First-principles data

Within DFT-HSE06, cation-substituted wurtzite AlN with 25 Mg and 25 Zr atoms per 100 cation sites and all dopants in every other cation layer perpendicular to the c axis (stress-free, Al24Mg12Zr12N48 cell) (remark: not checked against measurements) is found to have a lattice constant a of 3.306 Å and a lattice constant c of 5.146 Å.
Within r2SCAN with HSE06 band edges, Rh on B's site in cubic BAs (space group F-43m) (in the growth that favours it most, with chemical potentials relative to the elements of -1.96 eV for Rh and -0.24 eV for B) (remark: not checked against measurements) is found to have a formation energy with Fermi level at valence band top (charge +2) of 3.31 eV, a formation energy with Fermi level at valence band top (charge 0) of 4.14 eV, a formation energy with Fermi level at valence band top (charge -1) of 5.67 eV, a formation energy with Fermi level at valence band top (charge -2) of 8.00 eV and a formation energy with Fermi level in mid gap of 4.14 eV.
Within r2SCAN+rVV10, HfO2:Ca (Pca2₁, 6.25% cation-site substitution, 3.12% of O sites vacant for charge balance) ((001) film at -2% biaxial strain, one quasi-random Hf30Ca2O62 cell, uniform polarization reversal through the tetragonal structure) is found to have a volume per cation site (at the transition state) of 32.47 Å³ and a theoretical band gap (at the transition state) of 4.27 eV.
Within DFT-r2SCAN, an In atom (with a share of the trapped electrons; neighbours O at 2.18, 2.23, 2.24, 2.29 and 2.47 Å; nearest metal In at 2.87 Å; 3.51 Å from the defect) at interstitial H (charge -1; as a hydroxyl; nearest metals Ga at 2.4 Å, In at 2.5 Å, In at 2.7 Å, In at 2.7 Å and In at 2.8 Å) in amorphous In-Ga oxide (In:Ga = 2:1) (remark: a learned potential made the glass; metals trap two of the electrons, and in HSE06 such forms are almost never as stable as charge +1) is found to have a gain of s electrons in the atom's sphere (relative to the same atom without the defect) of 0.11.
Within ωB97M-V/SMD//B3LYP-D4, the aqueous cleavage of the Si-O bond of SiF3-OSi(OH)3 (a cluster model of SiO2) by acid hydrolysis with H3O⁺ (2 further explicit waters, etchant at 1 mol/L, associative path) (remark: this method missed its lab check; probably too high, as the hydronium must stay beside the bond) is found to have a gas-phase electronic part of the Gibbs energy barrier at 25 °C of -9.9 kJ/mol, a continuum solvation part of the Gibbs energy barrier at 25 °C of 7.0 kJ/mol, a zero-point part of the Gibbs energy barrier at 25 °C of 12.9 kJ/mol, a thermal enthalpy part of the Gibbs energy barrier at 25 °C of -6.5 kJ/mol and an entropic (-TΔS) part of the Gibbs energy barrier at 25 °C of 66.9 kJ/mol.
Within LAK on r2SCAN geometries, an In atom (bonded to 5 O; 3.58 Å from the defect) at interstitial H (charge +1; as a hydroxyl; nearest metals Zn at 2.3 Å, Zn at 2.4 Å, In at 2.7 Å, Zn at 2.9 Å and Zn at 3.2 Å) in amorphous In-Zn-O with In:Zn = 1:3 (remark: such values missed their lab check, which had only other elements; a learned potential made the glass; includes a lasting rearrangement of the glass) is found to have a quadrupole coupling C_Q of ¹¹⁵In of 62 MHz.
The B–Cu complex (B(Si)–Cu(i)) in low quartz (SiO2) (net spin 1 μB at charge -1 and 0 μB at charge -2, in a metastable form at charge -1) was studied in DD-r2SCAN (remark: it has rearranged away from the named sites; one charge is never the lowest (negative U)), where its mass-weighted displacement ΔQ between the charge states (-1/-2) equals 5.04 amu^½ Å and its largest displacement of an atom between the charge states (-1/-2) equals 0.39 Å.
Within HSE06 ΔSCF on r2SCAN+rVV10 geometries, a C atom (bonded to 2 H, N and C) of intact adsorbed BuNH2 on hydroxyl-covered monoclinic ZrO2(-111) with a bridging OH density of 4.5 × 10¹⁴ cm⁻² (coverage 0.75 per nm²) (remark: its lab check passed, but had no case like this; a bond of the surface opens) is found to have a core-level C 1s binding energy (from the vacuum level of the adsorbate-free surface, calibrated to one measured line) of 290.57 eV.
Within DFT-HSE06, the C–La complex (C(O)–La(Zr)) in ZrHfO4 (space group No. 7) (an ordered alloy, in its lowest form at each charge) (remark: the supercell may bias an open shell's anisotropy; its two charges lie on unlike sites or axes; a charge isn't stable at this strain; not checked against measurements) is found to have a transition level above the valence band top at +2% biaxial strain in the (001) plane (+1/0) of 3.550 eV and a transition level above the valence band top at +1% strain under uniaxial stress along [100] (+1/0) of 3.352 eV.
the gas-phase formation of SiH2(CH2CH3)2 and Zn(C2H5)Cl from SiH2ClCH2CH3 and Zn(C2H5)2 via ligand exchange was studied in PW6B95-D3(BJ)//ωB97X-D3(BJ) (remark: not checked against measurements), where its activation enthalpy at 298 K (from separated reactants, singlet path) equals 82.4 kJ/mol.
Substitutional Ir on the Zn site in wurtzite ZnO (charge +1, spin 1, about Cs symmetry, nucleus: O with 3 Zn at 1.96 to 1.99 Å and 1 Ir at 2.14 Å, 2.14 Å from the atom with the most spin) was studied in DD-PBE0 on HSE06 geometries, where its isotropic ¹⁷O hyperfine coupling a equals -50.6 MHz, its axial ¹⁷O hyperfine coupling b (A∥ = a + 2b) equals -9.04 MHz, its quadrupole coupling eQVzz/h of ¹⁷O equals 2.19 MHz and its net spin on the atom (in its Voronoi cell) equals 0.196 electrons.
Within r2SCAN+rVV10//rev-vdW-DF2, dissociation of adsorbed AlHI2 into AlI2* and H* on Al-terminated NiAl(100) (remark: the same calculation in rev-vdW-DF2 missed its lab check) is found to have an activation barrier from the adsorbed reactant of 0.37 eV and an energy of the transition state relative to the gas-phase reactant of -2.71 eV.